Computed values

According to r²SCAN+rVV10, C₈H₈N₂O in P1̄ has a number of 2p electrons per carbon atom in filled states of 2.7, a barycentre of the filled part of the C 2p band referenced to the valence band edge Ev of -5.15 eV, a number of 1s electrons per hydrogen atom in filled states of 0.6, a barycentre of the filled part of the H 1s band referenced to the valence band edge Ev of -5.52 eV, a number of 2p electrons per oxygen atom in filled states of 4.7 and a barycentre of the filled part of the O 2p band referenced to the valence band edge Ev of -3.34 eV.
According to HSE, Al₄Nd₃LaO₁₂ in R32 (remark: 4f levels left out) has a calculated band gap of 5.64 eV.
According to r²SCAN shifted to the HSE06 gap, SnInLiF₆ in P3̄1c has a direct-transition absorption onset at α = 1 × 10⁴ cm⁻¹ of 4.76 eV, a calculated absorption onset relative to the band gap of 0.34 eV, a direct-transition absorption onset at α = 10 × 10⁴ cm⁻¹ of 5.02 eV, a direct-transition absorption coefficient α(589 nm) of 0.00 per μm and an ideal PCE at 0.5 μm absorber thickness (direct transitions only) of 0.0 %.
At the r²SCAN+rVV10 level, CeNa₂Rb₂S₄ in C2/m shows a calculated lowest direct bandgap of 1.29 eV.
According to r²SCAN+U shifted to the HSE06 gap, Sr3CrO5 in I4/mcm has a static index of refraction (electronic only) of 1.91, an optical dielectric constant of 3.65, an index of refraction at 589 nm of 1.95, a Δn (long-wavelength limit) of 0.054, a birefringence Δn at 589 nm of 0.067 and an Abbe value of 27.
At the r²SCAN level, BaLa2In2S7 in Pbam shows a mean Bader effective charge QB of Ba of 1.54 e, a mean Bader effective charge QB of La of 1.95 e, a mean Bader effective charge QB of In of 1.34 e and a mean Bader effective charge QB of S of -1.16 e.
According to r²SCAN, Ag₄PtLa₅ in P4/mmm has an elastic stiffness C11 of 83.1 GPa, an elastic stiffness C12 of 47.0 GPa, an elastic stiffness C13 of 49.6 GPa, an elastic stiffness C33 of 78.0 GPa, an elastic stiffness C44 of 13.9 GPa and an elastic stiffness C66 of 19.4 GPa.
At the r²SCAN level, TbBa₂O₃Cl in P4/nmm shows a distance between the nearest terbium and oxygen atoms of 2.16 Å, a distance between the nearest barium and oxygen atoms of 2.49 Å and a distance between the nearest terbium and chlorine atoms of 3.07 Å.
According to r²SCAN+rVV10, MgTlCs₂Cl₅ in Immm has an energy offset between the first and second valence bands of 0.04 eV.
According to r²SCAN, AlZn₂Pt₃Zr₃ in Amm2 has a Drude plasma frequency of 3.53 eV, a √⟨v_F²⟩ of 4.00 ×10⁵ m/s, an interconnect figure of merit ρλ of 17.4 ×10⁻¹⁶ Ω m², an ωp,min of 2.07 eV, a largest intraband plasma frequency of 5.22 eV and a ρ × λ (best axis) of 8.97 ×10⁻¹⁶ Ω m².
According to r²SCAN, HfMn6Ge6 in P6/mmm has a distance between the nearest manganese and germanium atoms of 2.50 Å, a dNN(Ge–Ge) of 2.62 Å and a distance between the nearest hafnium and germanium atoms of 2.75 Å.
According to r²SCAN+U, V₄O₉ in C2/m has an incompressibility of 55 GPa.
At the HSE level, Mg30ZnVO32 in P4/mmm shows a calculated band gap of 3.16 eV.
According to r²SCAN+rVV10, Au₂Y₅Te₂ in Cmce has a magnetic moment per atom of 0.09 μB/atom.
According to r²SCAN+rVV10, BaAu2SnBi in I-4m2 has an abs. cross section per particle volume (small sphere in water, 400–700 nm) of 24 μm²/μm³ and an abs. cross section per particle volume (small sphere in water, 700–1350 nm) of 4.2 μm²/μm³.
According to r²SCAN+rVV10, PtBaSb in P6̄m2 has a reflectance trough wavelength of 400 nm and a reflectance at the dip minimum of 17 %.
According to r²SCAN, Ga₂Pt₈As in P4/mmm has a Pt 5d partial density of states at the Fermi level per eV per Pt atom of 0.59, a Ga 4s partial density of states at the Fermi level per eV per Ga atom of 0.062, a Ga 4p partial density of states at the Fermi level per eV per Ga atom of 0.063, an As 4s partial density of states at the Fermi level per eV per As atom of 0.005 and an As 4p partial density of states at the Fermi level per eV per As atom of 0.091.
According to r²SCAN, NbPS in Immm has an ε1 at 633 nm of 13 and an imaginary part of the dielectric constant at a wavelength of 633 nm of 12.
According to r²SCAN+rVV10, NaRbCsI₃ in P2₁/m has an E above hull of 33 meV atom⁻¹, an E_coh per atom of 2.81 eV atom⁻¹, a crystallographic density Dx of 3.74 g cm⁻³ and an E_form (SOC) of -1.614 eV atom⁻¹.
According to r²SCAN, Zr6RuO in P-1 has a number of 4d electrons per zirconium atom in filled states of 3.0, an EF-referenced center of mass of the occupied Zr 4d partial DOS of -1.80 eV, a number of 4d electrons per ruthenium atom in filled states of 7.3, an EF-referenced center of mass of the occupied Ru 4d partial DOS of -2.67 eV, a number of 2p electrons per oxygen atom in filled states of 4.8 and an EF-referenced center of mass of the occupied O 2p partial DOS of -7.00 eV.
According to r²SCAN, Ga₆Zn₅ in C2/m has an avg. Bader vol. (Zn) of 16.0 Å3 and an avg. Bader vol. (Ga) of 18.6 Å3.
According to r²SCAN+rVV10, PrK₂Br₅ in Pnma has a main component Vzz of the EFG tensor at K of 0.73 ×10²¹ V/m², an asymmetry parameter of the electric field gradient at K of 0.96, a K quadrupolar coupling magnitude of 1.07 MHz and a highest ν_NQR(K) of 0.612 MHz.
At the r²SCAN level, Ga₂RhLa in Cmmm shows an avg. Bader vol. (La) of 22.5 Å3, an avg. Bader vol. (Rh) of 21.6 Å3 and an avg. Bader vol. (Ga) of 19.6 Å3.
At the r²SCAN level, Cd₄MgCa in C2/m shows an imaginary part of the dielectric constant due to interband transitions at 3 eV of 5.5 and an imaginary part of the dielectric constant due to interband transitions at 5 eV of 3.1.